With PBE0-D3(BJ), we obtain for the gas-phase reaction SnMe4 + H2S → SnMe3(SH) + CH4 (remark: not checked against measurements) a heat of reaction at 298 K (ΔH, negative if exothermic) of -92.3 kJ mol⁻¹ and a reaction entropy at 298 K and 1 bar of 8 J/(mol K).
With rev-vdW-DF2, we obtain for the band of the bend of SiH bonded to two Cl and Ge (the higher in wavenumber of 2 such; one mode per cell) at the reacting site after the step SiH2Cl2(g) → SiHCl2* + H* (at two bonded surface atoms (bare Ge and bare Ge)) on otherwise H-covered Si(110) (1.3 nm² cell) (remark: the product may have lower forms) a harmonic vibrational wavenumber ν̃ of 753 cm-1.
Calculations on the reaction N2* → 2 N* on N/Ti-terminated TiN(100) with r²SCAN+rVV10//rev-vdW-DF2 (remark: the same calculation in rev-vdW-DF2 missed its lab check; a much lower path may exist) yield an ETS − EIS, with the adsorbed reactant as initial state of 3.59 eV and a transition-state energy relative to the gas-phase reactant of 3.05 eV.
Calculations on the elementary step CH3N* + * → CH3* + N* on Mo3Si(110) with Si termination with optB88-vdW//rev-vdW-DF2 (remark: the same calculation in rev-vdW-DF2 missed its lab check) yield an ETS − EIS, with the adsorbed reactant as initial state of 1.80 eV.
Calculations on wurtzite Al0.67Sc0.33N with B on 8.33% of the cation sites (stress-free, one quasi-random Al28Sc16B4N48 cell, lowest unconstrained path found for polarization reversal in 48 formula units) with DFT (LDA) (remark: not checked against measurements) yield a transition-state energy for polarization switching, relative to the initial polar state of 50.6 meV per formula unit.
With transition-state theory on r²SCAN+rVV10, we obtain for the reaction O-H* + HfCl4 → O-HfCl3* + HCl on OH-terminated amorphous SiO2 (4.1 OH nm⁻²) (1.45 nm² cell, gas at 10 Pa) (remark: this method missed its lab check on sticking probabilities; one patch of a glass that a learned potential made; the slab has a lower form) an Arrhenius activation energy Ea with the adsorbed state as initial state, T = 250 °C of 0.47 eV, a lg(A/s⁻¹) for the forward reaction of the adsorbed reactant, T = 250 °C of 12.5, a log10 of the surface reaction rate constant relative to the adsorbed state, k in s⁻¹, T = 250 °C of 8.0, a decadic logarithm of the reverse reaction rate constant, k in s⁻¹, at 250 °C of 9.9 and a log10 of the reactive uptake coefficient at 250 °C of 0.0.
With DFT-r2SCAN, we obtain for an O atom (bonded to 3 In; 3.11 Å from the defect) at an O vacancy holding one H (charge +1; as H on metal; the missing O was bonded to 2 In and 1 Zn; nearest metals In at 1.7 Å, In at 2.4 Å, Ga at 3.1 Å, Zn at 3.3 Å and In at 3.6 Å) in amorphous InGaZnO4 of low density (4.75 g/cm³) (remark: not checked against measurements; a learned potential made the glass; without the cell's charged background, about 0.2 eV higher per unit of positive charge; with the core hole its sign may differ) an initial-state ΔBE(O 1s) vs. the O mean in the defect-free film of 0.03 eV and an initial-state contribution to the O 1s binding energy shift, referenced to the same atom with no defect present of 0.00 eV.
Calculations on a Se-for-O substitution (Se(O)) in monoclinic hafnium oxide (P2_1/c, no. 14) (on the O site with 3 Hf neighbours at a mean 2.08 Å, net spin 0 μB at charge +2 and 1 μB at charge +1) with HISS + one-dimensional multiphonon theory with HSE06 coupling (remark: it has rearranged away from the named sites; one charge is never the lowest (negative U); from an extrapolated curve; other routes probably dominate; depends on where the coupling is taken; such values missed their lab check badly, and real capture can be far faster) yield a direct non-radiative multiphonon capture cross-section for electrons at 300 K, defect initially in charge state +2 of 4.9e-17 cm².
Calculations on interstitial Si in 3C-SiC (F-43m) (in its lowest form at each charge) with DFT-HSE06 (remark: the spin is unsure; not checked against measurements) yield a ΔV_rel (q = +2, EF = EV) of 8.2 Å³, a charge-state +2 relaxation volume, Fermi level pinned to the conduction band edge of 7.4 Å³, a strain derivative of the defect formation energy, dE_f/dε, for biaxial tension in the (001) plane, q = +2, EF at the VBM of -157 meV/%, a lowest slope of formation energy vs. tensile strain among defect orientations, uniaxial stress along [110], charge +2, Fermi level at the valence band maximum of -89 meV/% and a max. dE_f/dε over orientations (uniaxial stress ∥ [110], tensile ε > 0, q = +2, EF = E_VBM) of -77 meV/%.
Calculations on bond cleavage in CH3CH(CH3)OH* yielding CH3CH(CH3)O* and H* on the (0001) facet of Ru after preadsorption of 1.9 C5H4Et per nm² (1.59 nm² cell) with harmonic transition-state theory on RPBE//rev-vdW-DF2 (remark: any barrier to entering the layer is left out; may be too fast, as any rise to the separated fragments isn't counted) yield a log10 of the reactive sticking probability at 300 °C, assuming no blocking by the layer of -11.0.
Calculations on the reaction O-H* + GaMe3 → O-GaMe2* + CH4 (GaMe3 = trimethylgallium) at a full inhibitor layer of (dimethylamino)trimethylsilane (bound by SiMe3(NMe2) + H* → SiC3H9* + C2H7N; 2.7 per nm²), less one molecule per cell, on OH-terminated amorphous Al2O3 (7.2 OH nm⁻²) (1.11 nm² cell, gas at 10 Pa) with transition-state theory on HSE06-D3(BJ)//r²SCAN+rVV10 (remark: not checked against measurements; one patch of a glass that a learned potential made; the slab has a lower form; with estimated vibrations) yield an Arrhenius activation energy Ea with the adsorbed state as initial state, T = 250 °C of 0.49 eV, a log10 of the surface reaction rate constant relative to the adsorbed state, k in s⁻¹, T = 250 °C of 8.5, a decadic logarithm of the reverse reaction rate constant, k in s⁻¹, at 250 °C of -7.0, an Arrhenius-form activation energy for release of the gaseous product from the surface at 250 °C of 0.18 eV, a decadic logarithm of the rate constant for release of the gaseous product from the surface in s⁻¹ at 250 °C of 10.8 and a log10 of the reactive uptake coefficient at 250 °C of 0.0.
Calculations on surface-bound NH2 on the (111) facet of copper (0.9 nm² cell) with optB88-vdW//rev-vdW-DF2 (remark: a forced packing, past saturation) yield a mean reaction energy per adsorbate for forming the adlayer from NH3(g) and H2(g), at 14.4 nm⁻² of 0.81 eV.
With scalar-relativistic r²SCAN, we obtain for a neutral Ca atom interacting with a neutral Hg atom in vacuum (lowest electronic state found) a gap from the lowest to the next electron configuration found with the atoms 0.3 Å apart of 0.96 eV, a gap from the lowest to the next electron configuration found with the atoms 0.45 Å apart of 0.23 eV, a gap from the lowest to the next electron configuration found with the atoms 0.5 Å apart of 0.54 eV, a gap from the lowest to the next electron configuration found with the atoms 0.6 Å apart of 0.53 eV, a gap from the lowest to the next electron configuration found with the atoms 1.4 Å apart of 0.75 eV and a gap from the lowest to the next electron configuration found with the atoms 1.5 Å apart of 0.44 eV.
With ωB97M-V//ωB97X-D3(BJ), we obtain for the product complex of the gas-phase reaction MoCl5 + Si(OH)(NH2)3 → Mo(OSi(NH2)3)Cl4 + HCl (doublet; second reactant: a molecular model of a silanol on nitride; surface modeled: silicon nitride) (remark: not checked against measurements) a ΔH(298 K) relative to separated reactants of -122.8 kJ mol⁻¹.
With LAK on r²SCAN geometries, we obtain for an O atom (bonded to 4 Ga at 1.97 to 2.24 Å) in a-Ga2O3 (defect-free, quenched sample 2) (remark: such values missed their lab check; a learned potential made the glass) a ¹⁷O quadrupolar coupling constant C_Q of 2.78 MHz.
Calculations on the first intermediate in the aqueous cleavage of the Si-O bond of Si(CH2SiH3)(OH)2-OSiH3 (a cluster model of a low-k film or a silane's monolayer) by HF2⁻ (3 further explicit waters, etchant at 1 mol/L, associative path; at this point: adduct) with ωB97M-V/SMD//B3LYP-D4 yield a Si(central)–O(leaving) Wiberg index of 0.68, an intrinsic atomic orbital partial charge on the central silicon atom of 1.82 e, an IAO charge on the leaving O of -1.02 e and a Wiberg index of the Si–F bond just formed of 0.48.
With DFT-r2SCAN, we obtain for Cl segregant at the coincidence interface between Mo(110) and β-Si3N4(0001) (one solute atom per 1.05 nm², matched at 15:2 surface cells, rotated by 19.5°, Si3N4 strained by 3.6% and 1.5%) (remark: this method missed its lab check; an idealized interface, with no sites tried inside the Si3N4; the fracture surfaces are metastable; includes a transfer of charge that parted faces wouldn't have) a Rice-Wang embrittlement energy per solute atom, signed negative for embrittlers and positive for cohesion enhancers, solute ending up on the Si3N4 fracture surface of -2.68 eV and a shift in the work of separation per unit interface area due to segregation, for cleavage leaving the solute on Si3N4 of -0.41 J/m^2.
Calculations on the reaction Hf(NMe2)4 → C8H23HfN4* + H* (by C-H scission; Hf(NMe2)4 = tetrakis(dimethylamido)hafnium) at a full inhibitor layer of methanesulfonic acid (bound by MeSO3H → CH3SO3* + ½ H2; 6.1 per nm²), less one molecule per cell, on bare tungsten(110) (1.48 nm² cell) with rev-vdW-DF2//r²SCAN+rVV10 (remark: not checked against measurements; a product has no bond to the surface, and might desorb; the inhibitors move aside, over an unknown barrier) yield a reaction energy to the adsorbed products, relative to the separated reactants of -0.11 eV.
With DFT-r2SCAN, we obtain for a Ga atom (bonded to 4 O; to 5 O without the defect; 2.97 Å from the defect) at interstitial H (charge -1; as H on metal; nearest metals Zn at 1.8 Å, In at 1.8 Å, Zn at 3.0 Å, Ga at 3.0 Å and In at 3.0 Å) in amorphous In-Ga-Zn oxide (In:Ga:Zn = 2:1:2) (remark: not checked against measurements; a learned potential made the glass; usually not the lowest form at this charge; includes a lasting rearrangement of the glass; without the cell's charged background, about 0.2 eV higher per unit of positive charge; with the core hole its sign may differ) an initial-state ΔBE(Ga 1s) vs. the Ga mean in the defect-free film of 0.26 eV and an initial-state contribution to the Ga 1s binding energy shift, referenced to the same atom with no defect present of 0.16 eV.
With r²SCAN+rVV10, we obtain for non-defect Hf-O bond near the interface of a-InGa3Zn2O8 covered by a-HfO2 (3.0 Å into the amorphous HfO2 from interface 1, total charge 0, reaction: Hf-O + H2 → Hf-H + H-O) (remark: one path at one site in one model; the reactants have a lower arrangement; not checked against measurements) an energy change from the isolated neutral site and gaseous H2 to the initial state of 1.12 eV.
Calculations on Ag on Si's site in β-Si3N4 (P63/m) (net spin 2 μB at charge -1 and 1 μB at charge -2) with DFT-r2SCAN (remark: such energies were too low in their lab check) yield an Eem for electron capture at q = -1 (vertical, if radiative) of 2.93 eV, a vertical absorption energy for exciting an electron from the defect at charge -2 to the conduction band of 3.98 eV, a classical (Franck-Condon) emission energy for radiative hole capture at charge -2 of 1.01 eV and a vertical hole photoionization energy of the defect in charge state -1 of 2.06 eV.
Calculations on polar orthorhombic (Pca21) ZrO2 with Al on 6.25% of the cation sites and F on 3.12% of the anion sites (stress-free, one quasi-random Zr30Al2O62F2 cell) with r²SCAN+rVV10 yield an effective CN of F of 2.1 and an average bond length of F of 2.106 Å.
With ωB97M-V/SMD//B3LYP-D4 with no outer waters, we obtain for the complexation reaction [SnCl4(H2O)2] + Cl⁻ ⇌ [SnCl5(H2O)]⁻ + H2O in aqueous solution (remark: this method missed its lab check; the method's mean absolute error on like measurements is 8.1 log units) a log K for binding at 25 °C of 10.3 and a standard-state reaction Gibbs free energy (25 °C) of -59.1 kJ mol⁻¹.
Calculations on gaseous InMe2(NCO) (name: (isocyanato)dimethylindium) with ωB97M-V//ωB97X-D3(BJ) yield a change in cation energy upon geometry optimization from the neutral structure of -0.66 eV.